With r2SCAN+rVV10, we obtain for La$_2$SiCl$_2$ (C2/m, monoclinic) a volume of 28.9 Å³/atom.

Calculations on YNiAsO (P4/nmm) with r2SCAN with the coupling to phonons yield an electronic heat capacity coefficient γ$_{el}$ (r2SCAN functional) of 5.55 mJ/(mol K²).

Calculations on BiSbSe$_2$S (Pnma, orthorhombic) with r2SCAN+rVV10 yield a volume of 27.3 Å³/atom.

With r2SCAN+rVV10, we obtain for Cd$_8$Te$_7$Cl$_2$ (Cm, monoclinic) a larger of the average electron and hole effective masses of 0.72 m_0.